formula  system  method  remark  result
bare Cu(111)  reaction C8H20NSi* → CH2* + C7H18NSi* at a full inhibitor layer of butyl(dimethylamino)dimethylsilane (bound by SiMe2(nBu)(NMe2) → SiC8H20N* + ½ H2; 1.3 per nm²), 1.48 nm² cell  transition-state theory on rev-vdW-DF2//r²SCAN+rVV10  r2SCAN+rVV10 missed its lab check on layers' densities and losses; an unconfirmed saddle; other bonds change too; the products may lie far above their lowest places; the saddle may be that of another motion; with estimated vibrations  log10 of the reverse rate constant in s⁻¹ (250 °C) 9.1
native oxide of molybdenum, modeled as amorphous MoO3 with 4.1 OH per nm²  reaction Ru(tmm)(CO)3 → Ru(tmm)(CO)2* + CO (Ru(tmm)(CO)3 = tricarbonyl(trimethylenemethane)ruthenium) at a full inhibitor layer of ethanol (bound by EtOH + OH* → C2H5O* + H2O; 3.4 per nm²), A = 1.46 nm², P = 10 Pa  transition-state theory on HSE06-D3(BJ)//r²SCAN+rVV10  not checked against measurements; a structure isn't fully relaxed; from a constrained structure, not a true saddle; one patch of a glass that a learned potential made; with estimated vibrations  log10 of the net rate per site in s⁻¹, ignoring competing reactions (150 °C) -15.0; log10 of the net rate per site in s⁻¹, ignoring competing reactions (250 °C) -12.1; log10 of the net rate per site in s⁻¹, ignoring competing reactions (350 °C) -10.1
a-HfO2 with an OH site density of 6.7 sites/nm²  HfCl4 adsorbed on a full inhibitor layer of dichlorodimethylsilane (bound by SiMe2Cl2 + H* → SiC2H6Cl* + HCl; 3.3 per nm²), A = 1.19 nm², P = 10 Pa  transition-state theory on HSE06-D3(BJ)//r²SCAN+rVV10  not checked against measurements; one patch of a glass that a learned potential made; with estimated vibrations  log10 of the equilibrium fractional coverage by the intact molecule, ignoring reactions (250 °C) -5.8
amorphous SiO2 with 4.1 OH per nm²  SiH2I2 adsorbed on a full inhibitor layer of (dimethylamino)trimethylsilane (bound by SiMe3(NMe2) + H* → SiC3H9* + C2H7N; 2.8 per nm²), less one molecule per cell,, 1.45 nm² cell  r²SCAN+rVV10  not checked against measurements; one patch of a glass that a learned potential made; the slab has a lower form  molecular adsorption energy (negative if bound) -0.51 eV
clean TiN(100)  MoO2Cl2 adsorbed on a full inhibitor layer of 1,3-diisopropylimidazol-2-ylidene (bound by IiPr → C9H15N2* + ½ H2; 1.7 per nm²), 1.78 nm² surface unit cell  r²SCAN+rVV10  its electronic state is in doubt  shortest distance from the molecule's Mo to the surface's N 2.15 Å; shortest distance from the molecule's O to the surface's Ti 1.89 Å; height of the precursor's Mo above the undisturbed layer's top heavy atom -2.5 Å; net Bader charge of the adsorbed molecule -1.51 e
clean W(110) surface  reaction Mo(cht)(CO)3 → C10H7MoO3* + H* (by C-H scission; Mo(cht)(CO)3 = tricarbonyl(cycloheptatriene)molybdenum) at a full inhibitor layer of butanethiol (bound by BuSH → C4H9S* + ½ H2; 6.1 per nm²), A = 1.48 nm², P = 10 Pa  transition-state theory on r²SCAN+rVV10  not checked against measurements; from a constrained structure, not a true saddle; the inhibitors move aside, over an unknown barrier; with estimated vibrations  log10 of the reaction probability per collision (250 °C) -70.8
a-WO3 surface (4.1 OH nm⁻²) representing the native oxide of tungsten  reaction [C4H9O3P]H* + MoO2Cl2 → [C4H9O3P]MoO2Cl* + HCl at a full inhibitor layer of butylphosphonic acid (bound by BuPO3H2 + OH* → PC4H10O3* + H2O; 1.4 per nm²), A = 1.46 nm², P = 10 Pa  transition-state theory on HSE06-D3(BJ)//r²SCAN+rVV10  not checked against measurements; one patch of a glass that a learned potential made; with estimated vibrations  log10 of the net rate per site in s⁻¹, ignoring competing reactions (250 °C) 1.3; log10 of the net rate per site in s⁻¹, ignoring competing reactions (400 °C) 0.8; log10 of the net rate per site in s⁻¹, ignoring competing reactions (550 °C) 0.5
bare Ru(0001)  reaction [C6H17N2Si]* + Ru(acac)3 → acac* + [C6H17N2Si]Ru(acac)2* (Ru(acac)3 = tris(acetylacetonato)ruthenium) at a full inhibitor layer of bis(dimethylamino)dimethylsilane (bound by SiMe2(NMe2)2 → SiC6H17N2* + ½ H2; 1.9 per nm²), 1.57 nm² cell, gas at 10 Pa  transition-state theory on r²SCAN+rVV10  not checked against measurements; from a constrained structure, not a true saddle; the final products' energy is unknown; with estimated vibrations  log10 of the net rate per site in s⁻¹, ignoring competing reactions (150 °C) -31.2; log10 of the net rate per site in s⁻¹, ignoring competing reactions (250 °C) -26.6; log10 of the net rate per site in s⁻¹, ignoring competing reactions (350 °C) -23.5
a-Al2O3 with an OH site density of 7.2 sites/nm²  Mo(CO)6 adsorbed on a full inhibitor layer of octylphosphonic acid (bound by OctPO3H2 → OctPO3H2*; 4.5 per nm²), less one molecule per cell,, A = 1.11 nm², P = 10 Pa  transition-state theory on rev-vdW-DF2//r²SCAN+rVV10  not checked against measurements; one patch of a glass that a learned potential made; the reference layer relaxed to a lower form; the slab has a lower form; with estimated vibrations  log10 of the equilibrium fractional coverage by the intact molecule, ignoring reactions (250 °C) -8.4
amorphous Si3N4 with 4.3 NH2 and 4.3 NH per nm², carrying the product of N-H* + Ru(cymene)(chd) → N-Ru(cymene)(chd·H)*  reaction Ru(cymene)(chd·H)* + H2 → RuH(cymene)(chd·H)* + H* (with that H on an atom that held the fragment), 1.16 nm² surface unit cell  r²SCAN+rVV10  not checked against measurements; its edge-sharing tetrahedra may be unusually reactive; one patch of a glass that a learned potential made; the reference surface relaxed to a lower form; the slab has a lower form; the surface rearranged as it relaxed  reaction energy (from the separated reactants to the adsorbed products) 0.13 eV
clean Mo(110) surface  reaction MoF6 → MoF4* + F* + F* at a full inhibitor layer of butanal (bound by butanal → C4H7O* + ½ H2; 5.9 per nm²), A = 1.54 nm², P = 10 Pa  transition-state theory on optB88-vdW//r²SCAN+rVV10  not checked against measurements; each molecule is taken to wait as the bound ion; from a constrained structure, not a true saddle; the inhibitors move aside, over an unknown barrier; the top may be a constrained point on the way into the layer; with estimated vibrations  log10 of the reverse rate constant in s⁻¹ (400 °C) -9.4; log10 of the reaction probability per collision (400 °C) -7.4
bare WC(0001), W termination  reaction MoO2Cl2 → MoOCl* + O* + Cl* (in which further bonds part too), A = 0.88 nm², P = 10 Pa  transition-state theory on optB88-vdW//r²SCAN+rVV10  r2SCAN+rVV10 missed its lab check on sticking probabilities; a bond of the adsorbed molecule is much longer than in the gas; a lower path may exist; a lower, reacted state exists; a structure isn't fully relaxed; other bonds change too; with estimated vibrations  log10 of the net rate per site in s⁻¹, ignoring competing reactions (150 °C) 0.1; log10 of the net rate per site in s⁻¹, ignoring competing reactions (250 °C) 2.5; log10 of the net rate per site in s⁻¹, ignoring competing reactions (350 °C) 3.8; log10 of the net rate per site in s⁻¹, ignoring competing reactions (450 °C) 4.1